Calculated properties

DFT-PBE gives TiIr3O8 in Cmmm (-1% uniaxial strain along [001]) (remark: doubtful: the average over energy may be far from the value at the Fermi level itself, and can even change the other way) a density of states within about 0.4 eV of the Fermi level of 0.410 states/eV per atom.
DFT-PBEsol gives HfSn3Se8 in Pm-3m (at 8 GPa) a density of states within about 0.4 eV of the Fermi level of 0.653 states/eV per atom.
DFT-PBEsol gives La4Fe3O10 in I4/mmm a density of states within about 0.4 eV of the Fermi level of 0.459 states/eV per atom and a spin polarisation near the Fermi level of -59.99 %.
r²SCAN+D3(BJ)-ATM predicts that Hf3Mo3C2N4 in P-3m1 has a density of states within about 0.4 eV of the Fermi level of 0.417 states/eV per atom.
DFT-r2SCAN predicts that trigonal Mn₃Ni₆InGa₂ intermetallic in P3̄m1 has a density of states within about 0.4 eV of the Fermi level of 0.565 states/eV per atom, a spin polarisation near the Fermi level of -38.02 % and a largest spin moment on one atom of 3.727 μB.
DFT (LDA) gives trigonal MoReS₃Se in P3m1 a density of states within about 0.4 eV of the Fermi level of 0.456 states/eV per atom and a largest spin moment on one atom of 0.000 μB.
DFT-r2SCAN predicts that monoclinic tungsten titanium vanadium oxide (WTiV₂O₈) in Pm (applied [010]–[001] shear of +1.8%) has a density of states within about 0.4 eV of the Fermi level of 0.296 states/eV per atom, a spin polarisation near the Fermi level of 79.98 % and a largest spin moment on one atom of 1.637 μB.
DFT-PBE predicts that tetragonal cadmium iron telluride (CdFeTe₂) in P4̄m2 (remark: doubtful) has a density of states within about 0.4 eV of the Fermi level of 0.691 states/eV per atom.
DFT-r2SCAN predicts that rhombohedral Sn₂Si₅C₂Ge₅ in R3m (-1% strain applied along the [0001] axis) has a density of states within about 0.4 eV of the Fermi level of 0.091 states/eV per atom.
DFT-PBE predicts that orthorhombic hafnium vanadium oxide (HfV₃O₈) in Pmm2 has a density of states within about 0.4 eV of the Fermi level of 0.410 states/eV per atom, a spin polarisation near the Fermi level of 95.38 % and a largest spin moment on one atom of 1.236 μB.
DFT-r2SCAN gives orthorhombic tungsten chromium boride (WCr₂B₃) in Amm2 a density of states within about 0.4 eV of the Fermi level of 0.560 states/eV per atom.
revPBE gives trigonal WHf₃Se₂Te₆ in P3m1 (in the unit cell of WMo₃Se₂Te₆) a density of states within about 0.4 eV of the Fermi level of 0.590 states/eV per atom.
DFT-PBEsol gives La5Bi3 in P63/mcm a density of states within about 0.4 eV of the Fermi level of 1.036 states/eV per atom.
DFT-PBE predicts that AgZr2 in Cmmm has a density of states within about 0.4 eV of the Fermi level of 1.382 states/eV per atom and an energy relative to the I4/mmm order of 163.5 meV/atom.
DFT-PBEsol gives monoclinic nickel germanide (Ni₅Ge₃) in C2/c (-1% biaxial strain parallel to (100)) a density of states within about 0.4 eV of the Fermi level of 0.521 states/eV per atom, an energy relative to the unstrained cell of 2.255 meV/atom and a mean in-plane stress, positive in tension of -2.862 GPa.
DFT-r2SCAN predicts that Co3IrSi8 in C2/m has a density of states within about 0.4 eV of the Fermi level of 0.319 states/eV per atom.
WC predicts that monoclinic Zr₃CN₂ in C2/m (44% unlike-species pairs, C2/m ordering) has a density of states within about 0.4 eV of the Fermi level of 0.286 states/eV per atom.
DFT (LDA) predicts that tetragonal tungsten triselenide in P4̄2₁m has a density of states within about 0.4 eV of the Fermi level of 0.614 states/eV per atom.
DFT (LDA) gives L12 triiron aluminide (spin polarisation off) a density of states within about 0.4 eV of the Fermi level of 2.214 states/eV per atom.
GFN1-xTB (tight binding) predicts that orthorhombic molybdenum vanadium sulfide (Mo₃VS₈) in Imm2 (applied [100]–[001] shear of +3%) has a density of states within about 0.4 eV of the Fermi level of 0.419 states/eV per atom.
DFT-PBE predicts that tetragonal lithium strontium tantalum selenide (Li₂SrTa₂Se₇) in I4/mmm has a density of states within about 0.4 eV of the Fermi level of 0.261 states/eV per atom.
DFT-PBEsol gives orthorhombic Ti₅NiGe₃Si₃ in Imm2 a density of states within about 0.4 eV of the Fermi level of 0.707 states/eV per atom.
DFT-r2SCAN gives Ti3AlB2 in P63/mmc a density of states within about 0.4 eV of the Fermi level of 0.594 states/eV per atom.
PW91 predicts that Ni7AuIn4 in P-6m2 (at 16 GPa) has a density of states within about 0.4 eV of the Fermi level of 0.586 states/eV per atom.
DFT-r2SCAN predicts that monoclinic indium metal in C2/m has a density of states within about 0.4 eV of the Fermi level of 0.475 states/eV per atom and a highest zone-centre vibration of the computed cell of 117.8 cm⁻¹.
DFT-PBEsol predicts that Zn2AgBiO4 in Pmc21 (+3% biaxial strain in the (001) plane) has a density of states within about 0.4 eV of the Fermi level of 0.324 states/eV per atom, an energy relative to the unstrained cell of 12.02 meV/atom and a mean in-plane stress, positive in tension of 4.710 GPa.
DFT-r2SCAN predicts that trigonal platinum mercury telluride (Pt₂HgTe₃) in P3̄m1 (-1% biaxial strain parallel to (0001)) has a density of states within about 0.4 eV of the Fermi level of 0.222 states/eV per atom, an energy relative to the unstrained cell of 1.937 meV/atom and a mean in-plane stress, positive in tension of -1.134 GPa.
DFT-PBEsol predicts that hexagonal chromium niobium vanadium nitride (CrNbVN₃) in P6̄2c has a density of states within about 0.4 eV of the Fermi level of 0.432 states/eV per atom, a spin polarisation near the Fermi level of 49.70 % and a largest spin moment on one atom of 1.140 μB.
DFT-PBEsol predicts that trigonal Sb₂PCl in P3m1 (under 6 GPa pressure) has a density of states within about 0.4 eV of the Fermi level of 0.318 states/eV per atom.
optB86b-vdW predicts that monoclinic W₃NbS₄Te₄ in Pm (-2.4% biaxial strain parallel to (010)) has a density of states within about 0.4 eV of the Fermi level of 0.338 states/eV per atom.
optB88-vdW gives monoclinic TiWMo₂Se₆Te₂ in Cm (+1% biaxial strain parallel to (100)) a density of states within about 0.4 eV of the Fermi level of 0.348 states/eV per atom.
DFT (LDA) gives tetragonal V₃PdZn₈ intermetallic in P4/mmm (remark: not the ground state) a density of states within about 0.4 eV of the Fermi level of 0.710 states/eV per atom, a spin polarisation near the Fermi level of 7.86 % and a largest spin moment on one atom of 1.104 μB.